DFT results

CaZr2Ni2 in #139, in the CaZr2Ir2 lattice
functional: HISS
lowest optical phonon at the zone centre (negative if imaginary): 96.66 cm⁻¹

Be2Zn2TeS3 in #8
functional: HSE06 hybrid DFT
remark: doubtful: it includes the strain energy of another functional's geometry
energy of mixing from BeZnS2 and BeZnTe2 in the Cm structure: 49.37 meV/atom

Ba3PtAu2Sb3 in #155
functional: PET-OMat-S (machine-learned potential)
formation energy: -0.9 eV/atom

Pt2Ag2Zn in I4/mmm
functional: vdW-DF3-opt1
density of states within about 0.2 eV of the Fermi level: 0.297 states/eV per atom

LiAlO2 in #122
functional: DFT-LDA
calculated smallest direct gap: 5.461 eV

Y2LuAlO in #123, 15 GPa
functional: MS0
density of states within about 0.2 eV of the Fermi level: 0.487 states/eV per atom

ordered Sn0.5Ge0.5Se2 in #5, uniaxial strain ∥ [100]: -3%
functional: HSE06 hybrid DFT
volume: 31 Å³/atom

Co2ZrGe2 in #139
functional: LDA (VWN)
density of states within about 0.2 eV of the Fermi level: 0.670 states/eV per atom